Simulation summary

With r²SCAN, we obtain for the (010) surface of orthorhombic TaVBC (Cmcm) (remark: on (010), O next to Ta, H to C and Ta) a dissociation barrier of adsorbed H2O (r2SCAN) of 0.58 eV and an E_TS(H2O dissociation, r²SCAN) of -0.16 eV.
Calculations on the (114) surface of tetragonal Fe2Co4PdPt8Al (P4/mmm) with r²SCAN (remark: on (114), O next to Fe, H to Pt) yield a dissociation barrier of adsorbed H2O (r2SCAN) of 0.57 eV.
With r²SCAN, we obtain for the (103) surface of tetragonal Ni13Pt11 (I4/mmm) (remark: on the Ni7Pt5 side of (103), O next to Ni, H to Pt) a dissociation barrier of adsorbed H2O (r2SCAN) of 0.71 eV, a H2O dissociation barrier starting from the gas-phase molecule at the r2SCAN level of 0.14 eV, a r2SCAN dissociative adsorption energy of H2O (adjacent fragments) of -0.86 eV and an E_TS(H2O dissociation, r²SCAN) of 0.14 eV.
Calculations on the (0001) surface of rhombohedral BaNi2V2O8 (barium nickel vanadate) (R-3) with r²SCAN (remark: on (0001), O next to Ba and V, H to O) yield a dissociation barrier of adsorbed H2O (r2SCAN) of 0.90 eV, an E_TS(H2O dissociation, r²SCAN) of -0.02 eV and a r2SCAN dissociative adsorption energy of H2O (adjacent fragments) of -0.08 eV.
Calculations on the (001) surface of monoclinic NdBi15SbOSe10 (Pm) with r²SCAN (remark: on the Se side of (001), O next to Nd, H to Nd and O) yield a dissociation barrier of adsorbed H2O (r2SCAN) of 0.22 eV and an E_TS(H2O dissociation, r²SCAN) of -0.7 eV.
With r²SCAN, we obtain for the (11-20) surface of rhombohedral Al2BiSb (R3m) (remark: on (11−20), O next to Al, H to Sb) a dissociation barrier of adsorbed H2O (r2SCAN) of 0.73 eV, an E_TS(H2O dissociation, r²SCAN) of -0.28 eV and a r2SCAN dissociative adsorption energy of H2O (adjacent fragments) of -1.15 eV.
With r²SCAN, we obtain for the (010) surface of Ga9Ge2BiAs6 (Imm2) (remark: on the GaAs side of (010), O next to Ga, H to As) a dissociation barrier of adsorbed H2O (r2SCAN) of 0.95 eV and a r2SCAN dissociative adsorption energy of H2O (adjacent fragments) of -0.41 eV.
Calculations on the (001) surface of triclinic Ba3CaSn2RuO10 (P-1) with r²SCAN (remark: on (001), O next to Ba and Ca, H to Ba and O) yield a dissociation barrier of adsorbed H2O (r2SCAN) of 0.12 eV.
Calculations on the (0001) surface of Hf24In7Ga8B24 (P-62m) with r²SCAN (remark: on (0001), next to In) yield a dissociation barrier of adsorbed H2O (r2SCAN) of 1.23 eV, a H2O dissociation barrier starting from the gas-phase molecule at the r2SCAN level of 1.03 eV, a r2SCAN dissociative adsorption energy of H2O (adjacent fragments) of 0.36 eV and an E_TS(H2O dissociation, r²SCAN) of 1.03 eV.
Calculations on the (001) surface of Th3As5S (C2/m) with r²SCAN (remark: on (001), O next to Th, H to As and Th) yield a dissociation barrier of adsorbed H2O (r2SCAN) of 0.73 eV.
With r²SCAN, we obtain for the (112) surface of monoclinic Cu6Sn5 (remark: on (112), O next to Sn, H to Cu) a dissociation barrier of adsorbed H2O (r2SCAN) of 1.03 eV, a H2O dissociation barrier starting from the gas-phase molecule at the r2SCAN level of 0.69 eV and an E_TS(H2O dissociation, r²SCAN) of 0.69 eV.
With r²SCAN, we obtain for the (110) surface of cubic W3Mo (Fm-3m) (remark: on (110), next to Mo and W) a dissociation barrier of adsorbed H2O (r2SCAN) of 0.47 eV and an E_TS(H2O dissociation, r²SCAN) of -0.23 eV.